Crystal	Space group	Theory	Mn-site Vzz [×10²¹ V/m²]	Quadrupole asymmetry parameter for manganese	Magnitude of the Mn quadrupole coupling constant [MHz]	Highest Mn NQR frequency [MHz]
Ni2MnCa2	No. 12	DFT-r2SCAN	6.34	0.84	50.6	13.7